Q: What does PBE0-D3(BJ)/SMD//B3LYP-D4 give for the aqueous-phase oxidation of In(OH)2(H2O)-PH2 (a model cluster for InP) with Br2 at the In-P bond (3 further explicit waters, etchant at 1 mol/L, multistep oxidation) (remark: this method missed its lab check; no saddle was found, so a constrained structure stands in for it; in ωB97M-V/SMD it lies below a neighboring minimum, so is no barrier from that side; includes the metal's uptake of water; the metal may hold too few waters)?
A: The Gibbs energy of the second transition state relative to the separated reactants (P-Br forms, 25 °C) is -158.9 kJ/mol.

Q: What does ωB97M-V/SMD//B3LYP-D4 give for the Si–O bond-breaking step in the wet etching of SiO2 (modeled by the Si(OSiH3)3-OSiH3 cluster) by aqueous HF with HCl (3 further explicit waters, etchant at 1 mol/L, its parts already together, associative path) (remark: this method missed its lab check; in ωB97M-V/SMD it lies below a neighboring minimum, so is no barrier from that side)?
A: The Gibbs energy of the second transition state relative to the separated reactants (H transfer, 25 °C) is 57.5 kJ/mol.

Task: estimate the PBE0-D3(BJ)/SMD//B3LYP-D4 result for the aqueous oxidation of the In-P bond of In(OH)2(H2O)-PH2 (a cluster model of InP) by H2O2 (2 further explicit waters, etchant at 1 mol/L, multistep oxidation) (remark: this method missed its lab check; no saddle was found, so a constrained structure stands in for it; includes the metal's uptake of water; the metal may hold too few waters).
Answer: Gibbs energy of the second transition state relative to the separated reactants (In-O forms, 25 °C) -316.4 kJ/mol

Q: What does PBE0-D3(BJ)/SMD//B3LYP-D4 give for the cleavage of the W–O bond by HF in water for the WO2(OH)-OWO2OH cluster model of WO3 (1 further explicit water, etchant at 1 mol/L, a path on which the metal first binds the new group) (remark: this method missed its lab check; the vibrations don't confirm a saddle; includes the metal's uptake of water; the metal may hold too few waters; forms with a further bridge, which can be much lower, were left out)?
A: The Gibbs energy of the second transition state relative to the separated reactants (W-O breaks, 25 °C) is 22.6 kJ/mol.

Q: What does ωB97M-V/C-PCM//B3LYP-D4 give for the aqueous cleavage of the Si-N bond of Si(NHSiH3)(NH2)2-NH2 (a cluster model of silicon nitride) by water (helped by H3PO4) (3 further explicit waters, etchant at 1 mol/L, associative path) (remark: this method missed its lab check)?
A: The Gibbs energy of the second transition state relative to the separated reactants (2 H transfers, 25 °C) is 8.1 kJ/mol, the Gibbs energy of the second intermediate relative to the separated reactants (adduct, 25 °C) is -45.9 kJ/mol and the Gibbs energy of the third intermediate relative to the separated reactants (adduct, 25 °C) is -41.3 kJ/mol.

Task: estimate the r2SCAN-D4/SMD//B3LYP-D4 result for the Si–N bond-breaking step in the wet etching of SiCN (modeled by the Si(CH3)(NH2)2-NHSiH3 cluster) by aqueous HF with H3PO4 (3 further explicit waters, etchant at 1 mol/L, its parts already together, associative path) (remark: this method missed its lab check; in ωB97M-V/SMD it lies below a neighboring minimum, so is no barrier from that side).
Answer: Gibbs energy of the second transition state relative to the separated reactants (H transfer, 25 °C) -54.3 kJ/mol

Task: estimate the LC-ωPBE-D3(BJ)/SMD//B3LYP-D4 result for the aqueous GeH2(GeH3)-H + NH2O⁻ reaction (Ge–H scission in a cluster model of Ge) (3 further explicit waters, etchant at 1 mol/L, associative path) (remark: this method missed its lab check; no saddle was found, so a constrained structure stands in for it).
Answer: Gibbs energy of the second transition state relative to the separated reactants (Ge-H breaks, 25 °C) 124.2 kJ/mol

Q: What does PBE0-D3(BJ)/SMD//B3LYP-D4 give for OH⁻-induced splitting of Al(OH)2(H2O)-AsH2 (AlAs model cluster) at its Al–As bond under aqueous conditions (3 further explicit waters, etchant at 1 mol/L, hydrolysis) (remark: this method missed its lab check; in ωB97M-V/SMD it lies below a neighboring minimum, so is no barrier from that side; includes the metal's uptake of water; the metal may hold too few waters)?
A: The Gibbs energy of the second transition state relative to the separated reactants (H transfer, 25 °C) is -60.5 kJ/mol.

Q: What does PBE0-D3(BJ)/SMD//B3LYP-D4 give for the aqueous-phase reaction of H2O with Si(SiH3)(OH)2-SiH3 (Si cluster model) that breaks the Si-Si bond (4 further explicit waters, in pure water, direct path with no adduct) (remark: this method missed its lab check; in ωB97M-V/SMD it lies below a neighboring minimum, so is no barrier from that side)?
A: The Gibbs energy of the second transition state relative to the separated reactants (H transfer, 25 °C) is 62.9 kJ/mol.

Task: estimate the LC-ωPBE-D3(BJ)/SMD//B3LYP-D4 result for the aqueous cleavage of the Si-C bond of SiF3-CH2Cl (a cluster model of a low-k film, as made or after a plasma) by water (3 further explicit waters, in pure water, associative path) (remark: this method missed its lab check; in ωB97M-V/SMD it lies below a neighboring minimum, so is no barrier from that side).
Answer: Gibbs energy of the second transition state relative to the separated reactants (H transfer, 25 °C) 9.4 kJ/mol

Task: estimate the PBE0-D3(BJ)/SMD//B3LYP-D4 result for the reaction in which HF cleaves the B–O bond of the borosilicate glass model fragment B(OH)2-OSi(OH)3 in an aqueous medium (2 further explicit waters, etchant at 1 mol/L, associative path) (remark: this method missed its lab check; in ωB97M-V/SMD it lies below a neighboring minimum, so is no barrier from that side).
Answer: Gibbs energy of the second transition state relative to the separated reactants (H transfer, 25 °C) 32.3 kJ/mol

Q: What does r2SCAN-D4/SMD//B3LYP-D4 give for Zn-O bond cleavage in Zn(OH)(H2O)2-OZn(OH)(H2O)2 (a cluster model for In, Ga, Zn or Sn oxides such as IGZO or ITO) by aqueous H2SO4 (3 further explicit waters, etchant at 1 mol/L, its parts already together, a path on which the metal first binds the new group) (remark: this method missed its lab check; includes the metal's uptake of water; the metal may hold too few waters; forms with a further bridge, which can be much lower, were left out)?
A: The Gibbs energy of the second transition state relative to the separated reactants (Zn-O breaks, 25 °C) is -92.9 kJ/mol.

Q: What does DLPNO-CCSD(T)/CBS//B3LYP-D4 plus ωB97M-V/SMD solvation give for F⁻-induced Si–Sn bond scission in the SiGeSn model cluster SiH2(OH)-SnH3 in water (3 further explicit waters, etchant at 1 mol/L, associative path) (remark: this method missed its lab check; no saddle was found, so a constrained structure stands in for it; in ωB97M-V/SMD it lies below a neighboring minimum, so is no barrier from that side)?
A: The Gibbs energy of the second transition state relative to the separated reactants (Si-Sn breaks, 25 °C) is 33.6 kJ/mol.

Task: estimate the ωB97M-V/C-PCM//B3LYP-D4 result for the aqueous cleavage of the Sn-O bond of Sn(CH3)2(OH)-OSn(OH)2CH3 (a cluster model of a tin-oxo resist) by H2O2 (keeping its O-O bond) (3 further explicit waters, etchant at 1 mol/L, a path on which the metal first binds the new group) (remark: this method missed its lab check; no saddle was found, so a constrained structure stands in for it; includes the metal's uptake of water; the metal may hold too few waters; forms with a further bridge, which can be much lower, were left out).
Answer: Gibbs energy of the second transition state relative to the separated reactants (Sn-O breaks, 25 °C) 4.4 kJ/mol

Q: What does LC-ωPBE-D3(BJ)/SMD//B3LYP-D4 give for the aqueous cleavage of the Ge-Ge bond of GeH2(GeH3)-GeH3 (a cluster model of germanium) by water (4 further explicit waters, in pure water, direct path with no adduct) (remark: this method missed its lab check; in ωB97M-V/SMD it lies below a neighboring minimum, so is no barrier from that side)?
A: The Gibbs energy of the second transition state relative to the separated reactants (H transfer, 25 °C) is 168.3 kJ/mol.